Calculated properties

Formula; Space group; Case; Functional; Strain normal to the (0001) plane [%]
BiVSe₄; P6̄m2, no. 187; (0001) in-plane biaxial strain of +1.5%; PBE+D3(BJ); -1.364
WMoS3Se; P3m1; +0.8% biaxial strain in the (0001) plane; PBE+D3(BJ); -0.274
Li3Fe3PdO8; R-3m; +0.8% biaxial strain in the (0001) plane; r²SCAN; -0.522
TiAl₃C₃; P6₃/mmc, no. 194; (0001) in-plane biaxial strain of -1%; GGA-PBE; 0.565
HfAlC₂; R3̄m, no. 166; (0001) in-plane biaxial strain of -1%; GGA-PBE; 0.770
Sn₃PtSe₈; P3̄m1, no. 164; (0001) in-plane biaxial strain of +1.6%; r2SCAN+rVV10; -2.040
AuCuSn₂; R3̄, no. 148; (0001) in-plane biaxial strain of +2%; LDA; -1.451
ordered NiP₀.₅As₀.₅; P6̄m2, no. 187; (0001) in-plane biaxial strain of +3%; GGA-PBEsol; -2.484
SnZrO₃; R3m, no. 160; (0001) in-plane biaxial strain of +1%; GGA-PBEsol; -1.116
Mo₆Co₇ mu phase; -; (0001) in-plane biaxial strain of +0.8%; GGA-PBEsol; -0.486
TaSn2Se6; P-3m1; +2% biaxial strain in the (0001) plane; PBE+D3(BJ); -1.480
γ-GaSe; -; (0001) in-plane biaxial strain of +1.5%; PBE+D3(BJ); -1.022